DFT (LDA) predicts that a neutral arsenic-on-indium antisite (next to 4 P) in ordered In₀.₃₇₅Ga₀.₆₂₅P₀.₆₂₅As₀.₃₇₅ (Pmm2) (32-atom cell, from the pure elements) (remark: doubtful: it includes the strain energy of another functional's geometry) has a ΔE_f of 1.9 eV.